First-principles data

AgMgEr(112̄1) surface (P6̄2m, hexagonal), another cut
functional: DFT-r2SCAN
γ_surf: 1.12 J m⁻²

Zr6GeTa2O18 (C2/c)
functional: DFT-r2SCAN
remark: with most of the surface rearranged
crystal elongation from the Wulff construction: 1.04
Wulff shape flatness: 4.97
proportion of the equilibrium particle surface occupied by the dominant facet type: 71 %
area-weighted mean surface energy from the Wulff construction: 0.50 J m⁻²
nanoparticle formation energy (size 5 nm): -3.294 eV atom⁻¹
sphericity of the Wulff shape: 0.61

Al₄Cu₃Co (P4/mmm, tetragonal)
functional: DFT-r2SCAN
bulk elastic modulus: 147 GPa

SnPbF₈ (C2/m, monoclinic)
functional: r2SCAN+rVV10
volume: 12.7 Å³ per atom

MgHfSi2O7 (Imma), interstitial H
functional: DFT-r2SCAN
remark: may include the filling of a band
single-atom hydrogen binding energy in the host: -2.53 eV

Sn₄Ni₈Hf₇Sb₄ (I4̄m2, tetragonal)
functional: r2SCAN+rVV10
ΔH_f: -0.68 eV atom⁻¹

Pt₂₀Co₄SiP₃ (P4/mmm, tetragonal)
functional: DFT-r2SCAN
density: 16.93 g/cc
energy above the convex hull of competing phases: 6 meV/atom
cohesion energy: 5.59 eV atom⁻¹
electronic density of states at the Fermi level N(E_F): 0.49 per eV per atom

ordered In₀.₅Al₀.₅N (Cm, monoclinic), Zr_{Al}
functional: derived from HSE06, and from a hydrogen-like model (on r2SCAN+rVV10's band mass), and from the study of a defect (r2SCAN+rVV10, against HSE06's band edges)
E_form of ionized Zr at the CBM: 0.59 eV

Ga₃Zn₅Th₈Si₁₀ (Amm2, orthorhombic)
functional: DFT-r2SCAN
density: 8.33 g/cc
energy above the convex hull of competing phases: 34 meV/atom
cohesion energy: 4.83 eV atom⁻¹
electronic density of states at the Fermi level N(E_F): 0.55 per eV per atom

CsB4H (I4/mmm)
functional: DFT-HSE06
computed bandgap: 1.12 eV

RhPd₂BiTe₂(0 1 0) surface (Pnma, orthorhombic)
functional: DFT-PBEsol
work function: 4.48 eV

LiSiC (P-3m1)
functional: DFT-HSE06
computed bandgap: 0.00 eV

Mo₁₁Ta₁₂CuO₄₈ (Fmm2, orthorhombic)
functional: r2SCAN+U
ΔH_f: -2.65 eV atom⁻¹

Li2Ga2Ge2Si8Se3 (P-3m1)
functional: r2SCAN+rVV10
ΔH_f: -0.37 eV atom⁻¹

PdCaGe₃(1 1 1) surface (Pm3̄n, cubic)
functional: DFT-r2SCAN
γ_surf: 0.66 J m⁻²

Ta₂Sn₂Cu₃O₁₂ (Pn3̄, cubic)
functional: r2SCAN+U
ΔH_f: -2.05 eV atom⁻¹

ZnGe₂I₆ (P3̄m1, trigonal)
functional: DFT-r2SCAN
net magnetic moment μ: 0.00 μB per atom

BaZr6Ta2Sb4S24 (P-31m), (2-1-11) surface
functional: DFT-r2SCAN
γ_surf: 0.27 J m⁻²

RbCsC₂O₄ (P2₁/c, monoclinic)
functional: r2SCAN+rVV10
density: 3.59 g/cc
energy above the convex hull of competing phases: 40 meV/atom
cohesion energy: 5.25 eV atom⁻¹

Al₂Nb₃C₂(1 1 4) surface (I4/mmm, tetragonal)
functional: DFT-r2SCAN
γ_surf: 1.76 J m⁻²

TaSeCl (F4̄3m, cubic)
functional: vdW-DF-cx
density: 7.60 g/cc
energy above the convex hull of competing phases: 97 meV/atom
electronic density of states at the Fermi level N(E_F): 0.47 per eV per atom

Mg₆GeO₈(1 0 0) surface (Cmmm, orthorhombic)
functional: DFT-r2SCAN
γ_surf: 2.43 J m⁻²

IrSbP (Pbca, orthorhombic)
functional: the study of doping limits (r2SCAN+rVV10, against HSE06's band edges)
depth of the n-type pinning level below the bottom of the conduction band: -0.72 eV
E_F − E_V at the p-type doping limit: -0.77 eV

CsRbTe2O2F10 (P1)
functional: DFT-HSE06
computed bandgap: 4.97 eV

CaPrPd6 (P4/mmm)
functional: DFT-r2SCAN
ΔH_f: -0.64 eV atom⁻¹

tetragonal tungsten disilicide (I4/mmm, tetragonal)
functional: DFT-r2SCAN
bulk elastic modulus: 235 GPa
measured: bulk modulus 222 GPa

Al₄CdAs₂S₄ (C222, orthorhombic), Be_{Al}
functional: r2SCAN+rVV10, against HSE06's band edges
acceptor transition level of the dopant relative to the valence-band maximum: 0.72 eV
deepest defect level measured from the nearest band edge: 0.72 eV

Ir₃Os₃W(123̄0) surface (P6₃/m, hexagonal)
functional: DFT-r2SCAN
work function: 5.11 eV

Se3O4 (P3121)
functional: DFT-r2SCAN
ΔH_f: -0.52 eV atom⁻¹

In₃Sc₅Mg₄S₁₆(1 0 1) surface (P2, monoclinic)
functional: r2SCAN+rVV10
γ_surf: 1.05 J m⁻²

La3Ir3O11 (Pn-3), (111) surface
functional: DFT-r2SCAN
work function: 4.46 eV

Ba4P2S (I-42d)
functional: DFT-r2SCAN
computed bandgap: 1.57 eV